{"formula": "HfSnSi2O8", "sg": "I-4m2", "case": "biaxially strained by -1.5% in the (001) plane", "xc": "DFT-PBEsol", "strain perpendicular to the (001) plane [%]": 1.023}
{"formula": "InPS2Te2", "sg": "C2", "case": "biaxially strained by -2% in the (001) plane", "xc": "PBE+D3(BJ)", "strain perpendicular to the (001) plane [%]": 1.813}